Simulation summary

hydrogenated amorphous silicon carbonitride (SiCN:H) with 39% H (modelled as Si36N22C28H54), reaction Si-C + HF → Si-F + H-C of one molecule with one Si-C bond, at one 1.85 Å bond picked as typical, with the attacked Si bonded to 1 H, 1 N and 2 C, and the leaving C to 1 H and 3 Si at angles of 106°, 110° and 116° to the bond; PBE0-D3(BJ) on r²SCAN+rVV10 geometries (remark: the glass is a bond-switching model); calculated supercell bandgap at the Γ point prior to insertion of the molecule: 5.67 eV; calculated Γ-point electronic gap of the cell in the initial state (molecule in place, not yet reacted): 5.69 eV; calculated HOMO–LUMO gap of the transition-state cell at Γ: 5.62 eV; calculated supercell band gap at Γ in the product state: 5.68 eV
an isolated pair of neutral Li and Pt atoms, lowest electronic state found, head-on collision, by centre-of-mass energy; scalar-relativistic r²SCAN (remark: not checked against measurements); classical turning point at 300 eV: 0.539 Å; classical turning point at 1000 eV: 0.3553 Å; classical turning point at 3000 eV: 0.2226 Å
sapphire (Al2O3), carbon incorporated on the aluminum sublattice, charge -1, C3 symmetry, local vibrational mode: the only one found about its light atoms; DFT-r2SCAN (remark: further local modes may be missing); fraction of the mode's kinetic energy localized on the defect's C atom: 0.74; kinetic energy distribution (KED) fraction for the most strongly contributing of 3 O atoms located 1.50 Å from the defect C: 0.07; fraction of the mode's kinetic energy on an O atom 1.50 Å from the defect's C (2nd largest fraction among 3 such atoms): 0.07; fraction of the mode's kinetic energy on an O atom 1.50 Å from the defect's C (3rd largest fraction among 3 such atoms): 0.07; angle between the c axis and the displacement of the defect C atom: 1 degrees
H_i near the SiO2/Si0.75Ge0.25(110) interface, Si0.75Ge0.25 coherently strained to Si, d = 0.6 Å from interface 2 into Si0.75Ge0.25, q = +1: 2 Si neighbours, q = -1: 1 Si neighbours; HISS (remark: one site in one model; a metastable level in HSE06; the same calculation in HSE06 missed its lab check); Et − Ev (+1/0), Si0.75Ge0.25: 0.79 eV; Et − Ev (0/-1), Si0.75Ge0.25: 0.59 eV
Al in place of one Si atom 5.4 Å below the Sc-terminated ScSi(010) surface, axes c < a < b; rev-vdW-DF2 (remark: run without spin, though it may be magnetic); vertical position of Al above the clean surface's outermost atoms: -5.34 Å; Al displacement from the ideal lattice site: 0.05 Å; minimum Al–Si interatomic distance: 2.47 Å; minimum Al–Sc interatomic distance: 2.80 Å; Bader charge on Al: -0.23 e; maximum host-atom displacement Δr_max: 0.09 Å
Al (space group Fm-3m), cleavage through a sheet of interstitial He in the (111) plane, 3.63 He per nm² or 1 per 4 primitive cells of the plane, neutral cell, cut between atomic planes 2.30 Å apart; PBEsol on rescaled r²SCAN geometries (remark: not checked against measurements; the guests by themselves already part the crystal); change in relaxed work of separation per He atom (bulk-to-surface segregation energy, negative if embrittling): -3.42 eV; change in relaxed work of separation ΔW_sep/W_sep,0 relative to the pure crystal: -100.2 %; relaxed cleavage energy (sum over both faces): -0.005 J m-2
aqueous conversion of [Cu(C7H4O3)(H2O)4] (octahedral, doublet, ligand bound by 1 carboxyl O and 1 phenolic O) to [Cu(C7H4O3)(H2O)3] (square pyramidal, doublet, ligand bound by 1 carboxyl O and 1 phenolic O), balanced by liquid water; ligand, in any protonation state: salicylate; PBE0-D3(BJ)/SMD//B3LYP-D4 with no outer waters (remark: not checked against measurements); standard-state Gibbs free energy change (25 °C): -7.8 kJ mol⁻¹
Ru thermal ALD process RuCp2/O3 on Ru(10-15), doses: 10 Pa for 2 s then 100 Pa for 10 s, with 5 s purges; a mean-field microkinetic model on r²SCAN+rVV10//rev-vdW-DF2 (worse than guessing on published processes) (remark: this model missed its lab check; every site acts as a step edge in the model; the precursor already loosens a ligand as it lands; the model has no sink for the precursor's carbon, so any that stays limits growth; saturation is unsure, as dense layers rebuild the surface; no growth of Ru, with solid RuO2 favoured; that may be false, as this functional puts deposition too far uphill); net Ru atom uptake per ALD cycle at 100 °C: 0.00 atoms/nm²
formation of Hf(SiCl2F)F3 from HfF4 and SiCl2 via gas-phase insertion; ωB97X-D3(BJ); Hirshfeld charge on Hf in the product: 0.81 e; Hirshfeld charge on Si in the product: 0.28 e
O vacancy with added 2 H near the interface of amorphous Al2O3 on β-Ga2O3(-201), z = 1.1 Å into amorphous Al2O3, with z = 0 at interface 1; DFT-HSE06 (remark: one site in one model; the passivant doesn't stay bonded at the defect; a nearby site is lower; a lower state of another sort isn't counted; includes a wider rearrangement of the stack; its depth differs with its charge; this method missed its lab check); (+4/+2) CTL referenced to the VBM of β-Ga2O3: 1.90 eV
pristine TiN(100), tricarbonyl(trimethylenemethane)ruthenium adsorbed on a full inhibitor layer of 1,2,4-triazole (bound by triazole → C2H2N3* + ½ H2; 5.6 per nm²), less one molecule per cell,, surface cell area 1.78 nm²; optB88-vdW//r²SCAN+rVV10 (remark: not checked against measurements); molecular ΔE_ads (negative for binding): -1.02 eV
indium gallium zinc oxide (InGaZnO4) (space group P2/m, no. 10), nitrogen incorporated on the oxygen sublattice adjacent to fluorine incorporated on the oxygen sublattice, Ga and Zn ordered in rows, charge +1, spin 1/2, on the O site with 2 Ga and 2 Zn at a mean 2.03 Å and the O site with 3 In and 1 Zn at a mean 2.12 Å, about Cs symmetry, nucleus: Zn with 4 O at 1.94 to 2.02 Å, 2.57 Å from the atom with the most spin; DFT-HSE06; CQ(⁶⁷Zn): 8.76 MHz; quadrupole asymmetry parameter: 0.64; integrated spin magnetization in the atom's Voronoi volume: 0.015 electrons; l = 0 projected spin population in the atom's PAW sphere: -0.003 electrons; p-projected spin magnetization within the atom's PAW sphere: -0.002 electrons; d contribution to the site's PAW-sphere spin magnetisation: 0.014 electrons
Mn substituting for Sc at the Σ3 (112)[1-10] symmetric tilt grain boundary in L12 Al3Sc, one solute atom per 1.64 nm²; DFT-PBEsol (remark: not checked against measurements); E_seg,min (from a substitutional site in bulk Al3Sc, negative if bound): -0.98 eV
the aqueous equilibrium [Sn(H2O)5]²⁺ + C2H6O7P2²⁻ ⇌ [Sn(C2H6O7P2)(H2O)3] + 2 H2O, ligand, in any protonation state: 1-hydroxyethane-1,1-diphosphonate; PBE0-D3(BJ)/SMD//B3LYP-D4 with no outer waters (remark: the same calculation in ωB97M-V/SMD missed its lab check; the method's mean absolute error on like measurements is 8.8 log units); lg K for complex formation at 25 °C: 19.9
bare W(110), reaction Hf(OiPr)4 → Hf(OiPr)3* + OiPr* (Hf(OiPr)4 = tetraisopropoxohafnium) at a full inhibitor layer of (dimethylamino)trimethylsilane (bound by SiMe3(NMe2) → SiC5H14N* + ½ H2; 2.0 per nm²), 1.48 nm² cell, gas at 10 Pa; transition-state theory on rev-vdW-DF2//r²SCAN+rVV10 (remark: not checked against measurements; a product has no bond to the surface, and might desorb; the inhibitors move aside, over an unknown barrier; the product can fall back, so it assumes a further step that takes 1 s; with estimated vibrations); base-10 logarithm of the per-site net rate in s⁻¹ at 150 °C, assuming no competing reactions: -34.4; base-10 logarithm of the per-site net rate in s⁻¹ at 250 °C, assuming no competing reactions: -31.0; base-10 logarithm of the per-site net rate in s⁻¹ at 350 °C, assuming no competing reactions: -29.0
amorphous phase of In-Ga-Zn-O with 2:1:1 cation stoichiometry, O atom (bonded to 2 In and 2 Zn; 3.26 Å from the defect) at interstitial H (charge +1; as a hydroxyl; nearest metals Zn at 2.3 Å, Ga at 2.4 Å, Zn at 2.9 Å, Zn at 3.0 Å and In at 3.0 Å); DFT-r2SCAN (remark: such values missed their lab check; a learned potential made the glass; the structure isn't a minimum in HSE06); ¹⁷O C_Q: -1.14 MHz; η (EFG): 0.55
amorphous phase of In-Ga-Zn-O with 1:1:4 cation stoichiometry, O atom (neighbours Ga at 1.82 Å (which has 4 O), Zn at 1.89 Å (4 O), Zn at 1.94 Å (4 O)), pristine, quenched model 4; LAK ΔSCF on r²SCAN geometries (remark: not checked against measurements; a learned potential made the glass); O 1s core-level shift (CLS) from the mean O binding energy in the pristine film: -0.12 eV
the gas-phase dissociative electron attachment e⁻ + V(SH) → V + SH⁻; CCSD(T)//ωB97X-D3(BJ) (remark: not checked against measurements; a ground state's spin is unsure); thermochemical onset at 0 K: 0.80 eV
the gas-phase abstraction VCl4 + SiH3 → VCl3 + SiH3Cl; CCSD(T)//ωB97X-D3(BJ) (remark: the same calculation in ωB97M-V missed its lab check on transition metals' reaction enthalpies); 298 K reaction enthalpy: -144.7 kJ mol⁻¹
perovskite SrTiO3 with 1 Sr replaced by Y and 1 Ti by Al in a supercell of 8 formula units, one SQS supercell relaxed to zero stress, P1 symmetry, pseudocubic a ≤ b ≤ c; r²SCAN+rVV10 (remark: not checked against measurements); lattice parameter along the a axis: 3.862 Å; lattice constant b: 3.870 Å; c-axis length: 3.879 Å; V/f.u.: 57.98 Å3; mean octahedron–anion–octahedron bond angle: 166.7 degrees; maximum deviation of the cell angles from 90°: 0.1 degrees
gas-phase reaction between SiH2Cl2 and CF3 yielding SiHCl2 and CHF3 by abstraction; ωB97X-D3(BJ); length of the first reactant's silicon–hydrogen bond undergoing reaction: 1.47 Å; Mayer bond order of the first reactant's reacting silicon–hydrogen bond: 0.94; Hirshfeld charge of Si in the first reactant: 0.35 e
Nb (space group Im-3m), O migration by the interstitial mechanism, path: the lowest for long-range travel; DFT-PBEsol (remark: an unconfirmed saddle); migration energy: 1.08 eV
SiCl2CH3* → CH3* + SiCl2* on Si-terminated NbSi2(10-12); rev-vdW-DF2; carbon-silicon distance in the activated complex (bond being broken): 2.25 Å; ν‡ (magnitude of the imaginary frequency, fixed slab): 233 1/cm; q_ads(TS), net Bader charge: -0.68 e; ΔZPE‡ (forward): -0.04 eV
fluorinated (-111) face of monoclinic-phase HfO2 carrying 18.3 fluorine atoms per square nanometer, surface Hf atom (bonded to 4 F and 4 O; 2.3 Å below the adsorbate-free surface's top heavy atom) beside intact adsorbed MoO2Cl2, adsorption density 0.76 nm⁻²; PBEsol ΔSCF on r²SCAN+rVV10 geometries (remark: its lab check passed, but had no case like this; the surface is metastable, as it has a lower form; its calibration, in a metal, may not carry over; a bond of the surface opens; less sure for a transition metal in a compound); BE(Hf 4f7/2) relative to E_vac of the surface prior to adsorption (single-line experimental calibration): 24.32 eV